{"compound": "(110)-oriented FePt₂Ni surface", "space_group": "P4/mmm, #123", "system": "5.8 Å film", "method": "GGA-PBE", "surface formation energy [J/m2]": 2.07}
{"compound": "(110)-oriented AuLiGa surface", "space_group": "F4̄3m, #216", "system": "19.1 Å film", "method": "PBE+D3(BJ)", "remark": "doubtful: it includes the strain energy of another functional's geometry", "surface formation energy [J/m2]": 0.97}
{"compound": "(110)-oriented rock-salt ZrN surface", "system": "6.4 Å film", "method": "WC", "remark": "doubtful: it includes the strain energy of another functional's geometry", "surface formation energy [J/m2]": 2.94}
{"compound": "(100)-oriented ordered Ta₀.₅Nb₀.₅N surface", "space_group": "Imm2, #44", "system": "8.8 Å film", "method": "GGA-PBEsol", "surface formation energy [J/m2]": 3.34}
{"compound": "(001)-oriented tetragonal LaC₂ surface", "system": "13.1 Å film", "method": "DFT-LDA", "remark": "doubtful: it includes the strain energy of another functional's geometry", "surface formation energy [J/m2]": 1.06}
{"compound": "(010)-oriented CdIn surface", "space_group": "Cmmm, #65", "system": "11.8 Å film", "method": "revPBE", "remark": "doubtful: it includes the strain energy of another functional's geometry", "surface formation energy [J/m2]": 0.29}
{"compound": "(001)-oriented ordered Hf₀.₅Zr₀.₅O₂ surface", "space_group": "P2₁, #4", "system": "5.2 Å film", "method": "WC", "remark": "doubtful: it includes the strain energy of another functional's geometry", "surface formation energy [J/m2]": 2.32}
{"compound": "(010)-oriented NiAg₂Cu₂Al₅ surface", "space_group": "Cm, #8", "system": "4.1 Å film", "method": "MACE-MPA-0 (machine-learned potential)", "surface formation energy [J/m2]": 1.00}
{"compound": "MgZnSe2", "space_group": "P3m1", "system": "(11-20) surface, 10.4 Å film", "method": "revPBE+D3", "remark": "doubtful: it includes the strain energy of another functional's geometry", "surface formation energy [J/m2]": 0.60}
{"compound": "(110)-oriented KI surface", "space_group": "Pm3̄m, #221", "system": "15.4 Å film", "method": "PBE+D4", "remark": "doubtful: it includes the strain energy of another functional's geometry", "surface formation energy [J/m2]": 0.19, "measured": "KI (Fm-3m): surface energy = 0.139 J/m² ((001) face, extrapolated to 0 K, cleavage or contact angle)"}
{"compound": "dhcp Al", "space_group": "P63/mmc", "system": "(0001) surface, 11.8 Å film", "method": "EAM (force field)", "surface formation energy [J/m2]": 0.91, "measured": "Al (fcc, Fm-3m): mean surface energy = 1.1 J/m²"}
{"compound": "(112̄0)-oriented PbSnSSe surface", "space_group": "R3m, #160", "system": "4.3 Å film", "method": "DFT-LDA", "remark": "doubtful: it includes the strain energy of another functional's geometry", "surface formation energy [J/m2]": 0.31}
{"compound": "(010)-oriented ordered PdSi₀.₅Ge₀.₅ surface", "space_group": "Pmc2₁, #26", "system": "12.3 Å film", "method": "r²SCAN", "surface formation energy [J/m2]": 1.63}
{"compound": "(112̄0)-oriented ordered CdSe₀.₅Te₀.₅ surface", "space_group": "P3m1, #156", "system": "8.9 Å film", "method": "GGA-PBEsol", "surface formation energy [J/m2]": 0.24}
{"compound": "SnSiO4", "space_group": "Pmn21", "system": "(100) surface, 8.9 Å film", "method": "MACE-MPA-0 (machine-learned potential)", "surface formation energy [J/m2]": 1.10}
{"compound": "Ti2CN", "space_group": "R-3m", "system": "(11-20) surface, 4.5 Å film", "method": "PET-OMAD-S (machine-learned potential)", "surface formation energy [J/m2]": 3.67}
{"compound": "(100)-oriented YScInN₃ surface", "space_group": "Imm2, #44", "system": "5.0 Å film", "method": "r²SCAN", "surface formation energy [J/m2]": 2.57}
{"compound": "(110)-oriented zinc-blende GaP surface", "system": "7.8 Å film", "method": "PET-MAD-S 1.6 (machine-learned potential)", "surface formation energy [J/m2]": 0.87, "measured": "surface energy = 1.9 J/m² (zinc-blende, (110) face)"}
{"compound": "(110)-oriented rock-salt InN surface", "system": "16.5 Å film", "method": "GGA-PBEsol", "surface formation energy [J/m2]": 1.68}
{"compound": "(112̄0)-oriented MoP surface", "space_group": "P6̄m2, #187", "system": "9.6 Å film", "method": "GGA-PBEsol", "surface formation energy [J/m2]": 2.72}
{"compound": "(110)-oriented CoCu₂ surface", "space_group": "C2/m, #12", "system": "4.7 Å film", "method": "PET-OMat-S (machine-learned potential)", "surface formation energy [J/m2]": 1.96}
{"compound": "(001)-oriented CoNiGeSi surface", "space_group": "P2₁/m, #11", "system": "17.8 Å film", "method": "PW91", "remark": "doubtful: it includes the strain energy of another functional's geometry", "surface formation energy [J/m2]": 1.60}
{"compound": "BaCO3", "space_group": "Pnma", "system": "(001) surface, 8.9 Å film", "method": "PET-OMat-S+D3(BJ) (machine-learned potential)", "surface formation energy [J/m2]": 0.63}
{"compound": "(111)-oriented PdAl₂ surface", "space_group": "Fm3̄m, #225", "system": "6.9 Å film", "method": "PET-OMAD-S (machine-learned potential)", "surface formation energy [J/m2]": 1.14}
{"compound": "(110)-oriented CoFe surface", "space_group": "Pm3̄m, #221", "system": "4.0 Å film", "method": "GGA-PBEsol", "surface formation energy [J/m2]": 2.58}
{"compound": "corundum-type In2O3", "space_group": "R-3c", "system": "(0001) surface, 4.8 Å film", "method": "PBEsol+D3", "surface formation energy [J/m2]": 1.50}
{"compound": "MoN", "space_group": "P63/mmc", "system": "(11-20) surface, 4.3 Å film", "method": "r²SCAN", "surface formation energy [J/m2]": 2.56}
{"compound": "(112̄0)-oriented ordered In₀.₂₅Al₀.₇₅N surface", "space_group": "P3m1, #156", "system": "8.0 Å film", "method": "DFT-LDA", "remark": "doubtful: it includes the strain energy of another functional's geometry", "surface formation energy [J/m2]": 1.91}
{"compound": "gamma-SnF2", "space_group": "P41212", "system": "(001) surface, 6.2 Å film", "method": "GGA-PBE", "remark": "doubtful: it includes the strain energy of another functional's geometry", "surface formation energy [J/m2]": 0.33}
{"compound": "(101)-oriented L10 NiFe surface", "space_group": "P4/mmm, #123", "system": "4.1 Å film", "method": "CHGNet 0.3.0 (machine-learned potential)", "surface formation energy [J/m2]": 1.26}
{"compound": "(110)-oriented TiWRh₂ surface", "space_group": "P4/mmm, #123", "system": "9.8 Å film", "method": "WC", "remark": "doubtful: it includes the strain energy of another functional's geometry", "surface formation energy [J/m2]": 2.81}
{"compound": "(101̄0)-oriented Fe₂Ni surface", "space_group": "P3̄m1, #164", "system": "14.0 Å film", "method": "GGA-PBE", "surface formation energy [J/m2]": 2.18}